Task: estimate the DFT (r2SCAN) result for Ir substituting for Pt (site 2 of 3) in Pt3Si (space group C2/m) (1 in 24).
Answer: cell parameter a 7.699 Å, lattice parameter b 7.838 Å, lattice parameter c 5.385 Å, avg. dopant–NN distance (12 neighbors) 2.785 Å and volume change per atom -0.333 %

Q: What does r2SCAN+D3(BJ) give for Ta5CdS12 (space group P-62m, No. 189) (two solute atoms near each other)?
A: The cell parameter a is 5.857 Å, the lattice parameter c is 23.89 Å and the minimum Cd–Cd separation is 3.382 Å.

Q: What does r2SCAN+D3(BJ) give for HfZrVS6 (space group R3, No. 146)?
A: The cell parameter a is 6.133 Å, the lattice parameter c is 17.30 Å, the density is 4.536 g/cm^3, the mean nearest-neighbour distance is 2.441 Å and the mean interlayer distance is 5.765 Å.

Task: estimate the DFT (r2SCAN) result for MgFeRh4Al2 (space group P4/mmm, No. 123).
Answer: cell parameter a 4.242 Å and lattice parameter c 6.008 Å

Q: What does DFT (r2SCAN) give for the point defect Al_Fe in BaFe2C2 (space group I4/mmm, No. 139) (substitution level 1/10)?
A: The cell parameter a is 3.466 Å, the lattice parameter c is 11.52 Å, the avg. dopant–NN distance (4 neighbors) is 2.041 Å and the volume change per atom is 0.344 %.

Q: What does DFT (PBEsol) give for the point defect Ba_Rb in vacancy-ordered double perovskite Rb2SnCl6 (substitution level 1/8)?
A: The cell parameter a is 10.04 Å, the avg. dopant–NN distance (12 neighbors) is 3.403 Å and the volume change per atom is -1.707 %.

Q: What does hybrid DFT (HSE06) give for NaAgIn2Te4 (space group I-42m)?
A: The cell parameter a is 6.419 Å, the lattice parameter c is 14.01 Å, the density is 5.011 g/cm^3, the mean nearest-neighbour distance is 2.844 Å and the shortest interatomic contact is 2.819 Å.

Task: estimate the DFT (PBEsol) result for Cu2MnZrS4 (space group Fmm2, No. 42).
Answer: cell parameter a 7.629 Å, lattice parameter b 7.645 Å and lattice parameter c 10.65 Å

Q: What does DFT (r2SCAN) give for Sc2PdCu (space group Fm-3m, No. 225)?
A: The cell parameter a is 6.537 Å.

Task: estimate the DFT (r2SCAN) result for Bi2Sb4O8BrCl (space group I4/mmm).
Answer: cell parameter a 5.421 Å, lattice parameter c 18.17 Å, density 7.143 g/cm^3, mean nearest-neighbour distance 2.353 Å and average nearest-neighbor distance around Bi (CN = 8) 2.450 Å

Q: What does DFT (r2SCAN) give for ScTiSnN (space group P63mc, No. 186)?
A: The cell parameter a is 3.203 Å and the lattice parameter c is 13.99 Å.

Task: estimate the DFT (r2SCAN) result for Hf3TiN4 (space group Cmmm).
Answer: cell parameter a 6.287 Å, lattice parameter b 8.915 Å and lattice parameter c 3.161 Å